Calculated properties

* ZnSiN2 (space group R3m): vdW-DF-cx CBM effective mass 0.21 m0
* zircon-type CaCrO4: PBEsol+U CBM effective mass 1.36 m0
* AsPNb2O8 (space group Pc): PBEsol (remark: doubtful) CBM effective mass 0.90 m0
* ScIn3Al2N6 (space group Cm): r2SCAN CBM effective mass 0.22 m0
* MgGeO3 (space group C2/m): PBEsol CBM effective mass 0.34 m0
* MgZnSi2As4 (space group I-4): PBEsol (remark: doubtful) CBM effective mass 0.15 m0
* ScGe2SbSe5 (space group P3m1), sheet, 1 layer: rev-vdW-DF2 CBM effective mass 0.68 m0
* InGaSSe (space group P3m1), sheet, N = 2 layers: PBE+D3(BJ) CBM effective mass 0.17 m0
* Cs5AgSe2S (space group Cm): PBEsol CBM effective mass 0.31 m0
* ordered Ga0.5Al0.5Te (space group P3m1): MS2 CBM effective mass 0.36 m0
* Li2CdCl4 (space group Fd-3m): PBEsol CBM effective mass 0.40 m0
* ordered BaSe0.25S1.75 (space group P1): WC (remark: doubtful) CBM effective mass 0.29 m0